Ba atom inserted into amorphous Si₃N₄, in the 0 charge state, mean over the most stable site of each cell by DD-PBE0 on r2SCAN geometries (remark: not checked against measurements; a learned potential made the glass; the guest binds to a flaw of the glass in some cells) → E_sol (ref. free Ba atom) -3.61 eV